First-principles data

| Formula | Case | Functional | Remark | 0 K thermochemical threshold energy [eV] |
|---|---|---|---|---|
| Br⁻ production by DEA to gas-phase RuClBr with RuCl as the neutral fragment | - | ωB97M-V//ωB97X-D3(BJ) | not checked against measurements | -0.06 |
| gas-phase dissociative electron attachment e⁻ + GeCl3(OSiMe3) → GeCl3 + OSiMe3⁻ | - | PBE0-D3(BJ)//ωB97X-D3(BJ) | not checked against measurements | 1.49 |
| gas-phase dissociative ionization e⁻ + W(NtBu)(NMe2) → W(NMe2)⁺ + NtBu + 2 e⁻ | - | B2GP-PLYP-D3(BJ)//ωB97X-D3(BJ) | not checked against measurements; a ground state's spin is unsure | 11.97 |
| the gas-phase dissociative ionization e⁻ + SnHI3 → SnHI2 + I⁺ + 2 e⁻ | - | CCSD(T)//ωB97X-D3(BJ) | not checked against measurements | 12.71 |
| gas-phase dipolar dissociation e⁻ + WOCl4(C2H4) → WOCl4⁻ + C2H4⁺ + e⁻ | - | PBE0-D3(BJ)//ωB97X-D3(BJ) | not checked against measurements | 6.92 |
| CH2CCl⁺ formation from gas-phase C2H3Cl (e⁻ + C2H3Cl → CH2CCl⁺ + H + 2e⁻) | parent molecule: chloroethylene | ωB97M-V//ωB97X-D3(BJ) | - | 12.64 |
| dissociative (e,2e) ionization of gas-phase GaCl2(NH2) to NH2⁺ and neutral GaCl2 | - | r2SCAN-D4//ωB97X-D3(BJ) | not checked against measurements | 14.54 |
| the gas-phase dissociative electron attachment e⁻ + AsClBr2 → AsClBr + Br⁻ | - | CCSD(T)//ωB97X-D3(BJ) | not checked against measurements | -0.76 |
| gas-phase ion-pair formation e⁻ + Si(NMe2)(OEt) → Si(NMe2)⁺ + OEt⁻ + e⁻ | - | r2SCAN-D4//ωB97X-D3(BJ) | not checked against measurements | 9.37 |
| gas-phase dissociative ionization e⁻ + Zr(NMe2)(OH)2 → Zr(OH)2 + NMe2⁺ + 2 e⁻ | - | CCSD(T)//ωB97X-D3(BJ) | not checked against measurements; a ground state's spin is unsure; the ion is taken intact, though it has a lower isomer | 13.12 |
| gas-phase ion-pair formation e⁻ + SiH(NHtBu) → Si(NHtBu)⁺ + H⁻ + e⁻ | - | B2GP-PLYP-D3(BJ)//ωB97X-D3(BJ) | not checked against measurements | 8.83 |
| gas-phase dissociative electron attachment e⁻ + c-C4H6F2 → C4H5F2 (SMILES FC1(F)[CH]CC1) + H⁻ | parent molecule: 1,1-difluorocyclobutane | ωB97M-V//ωB97X-D3(BJ) | not checked against measurements | 3.53 |
| gas-phase dissociative ionization e⁻ + GeCl2(thf) → GeCl(thf)⁺ + Cl + 2 e⁻ | thf: tetrahydrofuran | B2GP-PLYP-D3(BJ)//ωB97X-D3(BJ) | not checked against measurements | 9.96 |
| the gas-phase ion-pair formation e⁻ + Pt(acac)2 → Pt(acac)⁺ + acac⁻ + e⁻ | acac: acetylacetonato | ωB97M-V//ωB97X-D3(BJ) | not checked against measurements | 9.09 |
| the gas-phase dissociative electron attachment e⁻ + AlH(OiPr) → Al(OiPr) + H⁻ | - | PBE0-D3(BJ)//ωB97X-D3(BJ) | not checked against measurements | 0.89 |
| gas-phase dissociative electron attachment e⁻ + 1-C4F8 → CF2CFCF2 + CF3⁻ | parent molecule: octafluoro-1-butene | B2GP-PLYP-D3(BJ)//ωB97X-D3(BJ) | not checked against measurements | 1.98 |
| gas-phase ion-pair formation e⁻ + Mg(NEt2)(OH) → Mg(OH)⁻ + NEt2⁺ (rearranged) + e⁻ | - | PBE0-D3(BJ)//ωB97X-D3(BJ) | not checked against measurements | 6.86 |
| gas-phase dissociative electron attachment e⁻ + Ir(C5Me5)(C2H4) → Ir(C5Me5)⁻ + C2H4 | - | r2SCAN-D4//ωB97X-D3(BJ) | not checked against measurements | 2.08 |
| the gas-phase ion-pair formation e⁻ + BMe2(iPr) → BMe2⁺ + iPr⁻ + e⁻ | - | B2GP-PLYP-D3(BJ)//ωB97X-D3(BJ) | not checked against measurements | 10.33 |
| gas-phase dissociative electron attachment e⁻ + BMe2(NCO) → BMe(NCO) + CH3⁻ | - | r2SCAN-D4//ωB97X-D3(BJ) | not checked against measurements | 4.14 |
| gas-phase dissociative electron attachment e⁻ + SiH2MeCl → SiH2Me + Cl⁻ | - | CCSD(T)//ωB97X-D3(BJ) | not checked against measurements | 1.25 |
| gas-phase dissociative electron attachment e⁻ + InMeBr → InMe⁻ + Br | - | r2SCAN-D4//ωB97X-D3(BJ) | not checked against measurements | 2.21 |
| electron-impact fragmentation of CoCl2Br gas into the cation CoClBr⁺ and the atomic anion Cl⁻ | - | ωB97M-V//ωB97X-D3(BJ) | not checked against measurements | 8.66 |
| gas-phase dipolar dissociation e⁻ + CF3CHFCHF2 → CF3CHF⁻ + CHF2⁺ + e⁻ | parent molecule: 1,1,1,2,3,3-hexafluoropropane | PBE0-D3(BJ)//ωB97X-D3(BJ) | not checked against measurements | 11.18 |